Calculated properties

DFT-r2SCAN run on ZrMn6Ge5Sb (P-6m2, no. 187) (remark: the magnetic order is undecided) finished: net spin moment = 0.0 μB/atom
DFT-r2SCAN run on LaSn3Si3 (Cmc2_1, no. 36) finished: calculated density = 5.67 g/cc, decomposition energy ΔE_d (compound minus competing phases) = 247 meV per atom, atomization energy per atom = 4.03 eV atom⁻¹, DOS(E_F) = 0.38 per eV per atom
r2SCAN+U+rVV10 run on MoF4 (P21/c) (remark: the magnetic order is undecided) finished: max. atomic moment = 1.04 μB, saturation magnetization = 0.36 T, FM stabilisation energy against the most favourable competing order = 0.0 meV per magnetic atom
DFT-HSE06 run on zinc pyrovanadate (P-1, no. 2) finished: calculated band gap E_g = 4.1 eV
DFT-HSE06 run on Al3BC3 (P6_3/mmc, no. 194) finished: calculated minimum vertical gap between the valence and conduction bands = 3.23 eV
r2SCAN+rVV10 run on SnSe7 (I4/mmm, no. 139) finished: net spin moment = 0.0 μB/atom
DFT-r2SCAN run on Au2Sn3 (P6_3/mmc, no. 194), no spin finished: formation energy per atom = -0.1 eV atom⁻¹
DFT-r2SCAN run on Au3IrOF4 (P1) finished: net spin moment = 0.0 μB/atom
DFT-r2SCAN run on Sr3PtN2S2 (Cm, no. 8) finished: formation energy per atom = -1.4 eV atom⁻¹
DFT-r2SCAN run on AuSn5Ge (R-3m, no. 166) finished: net spin moment = 0.0 μB/atom
DFT-r2SCAN run on β-SrBr2 (Fm-3m) finished: calculated density = 4.05 g/cc, decomposition energy ΔE_d (compound minus competing phases) = 11 meV per atom, atomization energy per atom = 3.89 eV atom⁻¹; vs experimental value: SrBr2 (P4/n): density 4216 kg/m³ (297 K), cohesive energy 263.6 kcal/mol
PBEsol+DMFT at 600 K with a fixed double counting, paramagnetic run on Ca2Fe2As3P (Pm, no. 6), double counting: fixed, bands: pbesol, kelvin: 600 finished: calculated paramagnetic-phase band gap from dynamical mean-field theory = 0.0 eV, DMFT quasiparticle mass enhancement m*/m_b = 1.97, DMFT Sommerfeld coefficient C_el/T per formula unit = 21.4 mJ/(mol K²), largest long-time local moment (z component, paramagnetic DMFT) = 0.88 μB, maximum instantaneous local moment along a single axis (DMFT) = 2.02 μB
r2SCAN+DMFT at 600 K with a fixed double counting run on CrAl15C12 (R3m), double counting: fixed, bands: r2scan, kelvin: 600 finished: proportion of states on the magnetic ions at the poorer edge of the DMFT band gap, defined as 0 if the gap is absent or set by a broad band = 0.00 %
DFT-r2SCAN run on YFe2Ge2 (I4/mmm) finished: formation energy per atom = -0.5 eV atom⁻¹
DFT-r2SCAN run on KBe4P3 (P-43m), (310) surface finished: work function Φ = 4.1 eV
r2SCAN+DMFT at 600 K with a fixed double counting, paramagnetic run on RuSb (Pnma, no. 62), double counting: fixed, bands: r2scan, kelvin: 600 finished: calculated paramagnetic-phase band gap from dynamical mean-field theory = 0.0 eV, DMFT quasiparticle mass enhancement m*/m_b = 1.20, DMFT Sommerfeld coefficient C_el/T per formula unit = 4.9 mJ/(mol K²), largest long-time local moment (z component, paramagnetic DMFT) = 0.10 μB, maximum instantaneous local moment along a single axis (DMFT) = 1.42 μB; vs experimental value: RuSb (Pnma): band gap 0 eV (a metal, no gap)
DFT-r2SCAN run on AgScIr2O6 (R3, no. 146) (remark: the magnetic order is undecided) finished: max. atomic moment = 0.42 μB, saturation magnetization = 0.20 T, Fermi-level spin polarization magnitude = 93 %, FM stabilisation energy against the most favourable competing order = 0.0 meV per magnetic atom
r2SCAN+rVV10 run on MnVSe3F (Cm, no. 8) finished: max. atomic moment = 3.44 μB, saturation magnetization = 0.51 T, Fermi-level spin polarization magnitude = 99 %, FM stabilisation energy against the most favourable competing order = 10 meV per magnetic atom
r2SCAN+rVV10 run on In2F3 (C2/m, no. 12) finished: shear modulus G = 19 GPa, elastic modulus (E) = 48 GPa
DFT-r2SCAN run on Y9C (P2_1/m, no. 11) (remark: the magnetic order is undecided) finished: max. atomic moment = 0.40 μB, saturation magnetization = 0.11 T, Fermi-level spin polarization magnitude = 13 %, FM stabilisation energy against the most favourable competing order = 0.0 meV per magnetic atom
r2SCAN+rVV10 run on CrFe3As3 (C2/m, no. 12) (remark: the magnetic order is undecided) finished: net spin moment = 1.2 μB/atom
r2SCAN+rVV10 run on Cr2Si (Pnma, no. 62) finished: max. atomic moment = 2.72 μB, saturation magnetization = 0.01 T, Fermi-level spin polarization magnitude = 60 %
r2SCAN+rVV10 run on V2OF2 (P-3m1, no. 164) finished: calculated band gap E_g = 2.5 eV
DFT-r2SCAN run on K3Na3Ba2Sr4Ir18Ge18 (Cmm2) finished: calculated density = 9.27 g/cc, decomposition energy ΔE_d (compound minus competing phases) = 22 meV per atom, atomization energy per atom = 5.06 eV atom⁻¹, DOS(E_F) = 0.24 per eV per atom
r2SCAN+D4 run on NbO2I (Pnma, no. 62) finished: formation energy per atom = -2.2 eV atom⁻¹
DFT-r2SCAN run on Mg3ZrB6O14 (Cm) finished: bulk elastic modulus = 210 GPa
DFT-r2SCAN run on bcc iron (Im-3m, no. 229) finished: calculated density = 7.88 g/cc, decomposition energy ΔE_d (compound minus competing phases) = 0 meV per atom, atomization energy per atom = 4.66 eV atom⁻¹, DOS(E_F) = 0.73 per eV per atom; vs experimental value: density 7.86 g/cm³ (α (bcc)), cohesive energy 4.28 eV per atom (0 K)
DFT-HSE06 run on PtWO4 (Cmmm) finished: formation energy per atom = -1.3 eV atom⁻¹
r2SCAN+U run on iron antimonate (Pnc2, no. 30) finished: calculated minimum vertical gap between the valence and conduction bands = 2.63 eV
r2SCAN+rVV10 run on thorium ditelluride (P4/nmm, no. 129) finished: shear modulus G = 15 GPa, elastic modulus (E) = 40 GPa
DFT-r2SCAN run on Au2MoO4 (P4_2/mcm, no. 132) finished: calculated density = 8.16 g/cc, atomization energy per atom = 4.49 eV atom⁻¹
r2SCAN+rVV10 run on Bi2Mg8Te5 (I-4m2, no. 119) finished: cell volume per atom = 32 Å^3/atom